| crystal | symmetry | system | functional | remark | result |
|---|---|---|---|---|---|
| PtCu3Al3 | R3m | Zn on the Al site (ZnAl) (next to 9 Al and 3 Pt), 1/12 substitution | DFT (r2SCAN) | - | density of states within about 0.4 eV of the Fermi energy 0.322 states/eV per atom |
| Ta2NbV3N6 | P-6 | neutral missing Ta atom (Va_Ta) (site 2 of 2), 36-atom supercell | DFT (r2SCAN) | - | average outward displacement of the defect's nearest neighbors 0.058 Å; largest displacement of a host atom 0.119 Å |
| Na2HOBr | P21/m | neutral H vacancy, 30-atom cell | DD-RSH-CAM | doubtful | computed widest DOS gap near the Fermi level EF 6.473 eV |
| Ag2CdSnS3Se | Cm | - | SCAN0 | - | computed widest DOS gap near the Fermi level EF 2.026 eV; computed E_LUMO − E_HOMO 2.026 eV |
| NaMg2InSe4 | I-42m | (1 0 0) slab, 15.6 Å slab | DFT (PBEsol) | - | E_vac − E_VBM 5.52 eV |
| LiCrSe2 | R-3m | - | r2SCAN+rVV10 | - | net magnetization 0.75 Bohr magnetons per atom |
| Sc2NbZn | P4/mmm | (1 1 0) slab, 8.7 Å slab | rVV10 | - | density of states within about 0.2 eV of the Fermi energy 1.185 states/eV per atom |
| Pb3Sn2S5 | C2/m | Se substituting for S (next to 6 Pb), 1 in 15 | DFT (r2SCAN) | - | a-axis lattice constant 7.256 Å; cell length b 20.98 Å; lattice parameter c 4.187 Å; average bond length at the dopant site (6 nearest neighbors) 3.039 Å; volume change per atom 0.811 % |
| Li2CaI4 | C2/m | (110) surface, 17.3 Å film | TASK | - | computed electronic band gap 5.36 eV |
| IrNiO4 | P2/c | (0 0 1) slab, 7.5 Å slab | DFT (PBEsol) | doubtful | γ_surf 1.31 J m⁻² |
| Mg2Sc2Ag3 | R-3m | (0001) slab, 14.2 Å slab | r2SCAN+SOC | - | γ_surf 0.83 J m⁻² |
| Cs3H2F | Immm | (0 0 1) slab, 19.6 Å slab | HISS+SOC | - | E_vac − E_VBM 3.89 eV |
| V7SiAl4C4 | Aem2 | well-separated dopants | hybrid DFT (HSE06) | doubtful: it includes the strain energy of another functional's geometry | pair interaction energy (negative = attractive) -0.035 eV |
| Mg3Pr | Fm-3m | (110) surface, 5.2 Å film | mBEEF | - | maximum site-projected spin moment 2.345 μ_B |
| In5Ga3As8 | R3 | Cd on the Ga site (CdGa), 1/6 substitution | DFT (r2SCAN) | - | a-axis lattice constant 10.31 Å; lattice parameter c 12.61 Å; average bond length at the dopant site (4 nearest neighbors) 2.690 Å; volume change per atom 0.782 % |
| Ca2Mg3InZn8 | P-4m2 | - | DFT (r2SCAN) | - | V/N 18.9 Å3/atom |
| VMo2 | I4/mmm | (0 0 1) slab, 4.6 Å slab | DFT (r2SCAN) | - | mean NN distance 2.583 Å; separation of the film's two opposite outermost atomic planes 2.750 Å; closest atom–atom distance 2.583 Å |
| TiS2 (titanium disulfide) | R3m | 2D sheet, number of layers: 1 | PBEsol+DMFT | - | largest local d moment surviving at long times in the paramagnet 0.028 μ_B; maximum equal-time d-shell moment 1.452 μ_B |
| Zn2SnSiO6 | C2 | Pb on the Sn site (PbSn), 1/4 substitution | hybrid DFT (HSE06) | - | computed widest DOS gap near the Fermi level EF 3.178 eV; computed E_LUMO − E_HOMO 3.178 eV |
| RbH2SeI | Pmma | Cl on the I site (ClI), 25% Cl substitution | DFT (r2SCAN) | doubtful | a-axis lattice constant 9.895 Å; lattice parameter c 6.300 Å; average bond length at the dopant site (2 nearest neighbors) 2.577 Å; volume change per atom -6.284 % |
| CrFeSi | F-43m | (1 1 0) slab, 5.6 Å slab | r2SCAN+SOC | doubtful | net magnetization 0.85 Bohr magnetons per atom |
| Zr11ScNb2Rh10 | Cm | - | DFT (PBEsol) | - | density of states within about 0.4 eV of the Fermi energy 0.734 states/eV per atom |
| rock-salt scandium monosulfide | Fm-3m | C on the S site (CS), 1/16 substitution | DFT (PBEsol) | - | substitution energy 2.10 eV |
| In7GaSe8 | - | 2D sheet | r2SCAN+D3(BJ) | doubtful | electron affinity χ 4.29 eV |
| Ta5WMo4 | P4/mmm | (110) surface, 6.8 Å film | DFT (r2SCAN) | - | workfunction 4.75 eV |
| Ca2Ni3CuSi2 | P3m1 | - | DFT (PBEsol) | - | lowest optical-branch frequency at the BZ center (negative for an imaginary mode) 58.16 1/cm |
| RbLuPo2 | R-3m | - | LC-ωPBE | - | computed electronic band gap 5.93 eV |
| B19 MoIr | - | - | rMS-RPBEl | - | density of states within about 0.4 eV of the Fermi energy 0.697 states/eV per atom |
| ZrSSe | P2/m | 2D sheet, 3 monolayers | r2SCAN+rVV10 | - | cleaving energy 0.31 J m⁻² |
| Fe2Co3Ge | P-3m1 | - | DFT (r2SCAN) | - | net magnetization 1.81 Bohr magnetons per atom |
| Na2TlPO4 | I-42m | (1 0 0) slab, 14.1 Å slab | r2SCAN+D3(BJ) | - | computed electronic band gap 2.74 eV |
| VMoS2TeSe | Pm | - | r2SCAN+D3(BJ) | - | net magnetization 0.15 Bohr magnetons per atom |